Calculated properties

- m-hafnia, W_Hf–Zr_Hf, charge 0, spin 1, about C1 symmetry, nucleus: Hf with 7 O at 2.04 to 2.24 Å, 3.4 Å from the atom with the most spin: HSE06 (remark: hardly checked against measurements for such a metal; the isotropic part lacks core polarization) ¹⁷⁷Hf HFC principal value Aii (lowest in magnitude) 5.66 MHz, hafnium-177 hyperfine interaction tensor eigenvalue with the middle absolute value 5.98 MHz, ¹⁷⁷Hf principal hyperfine coupling constant (largest in magnitude) 6.50 MHz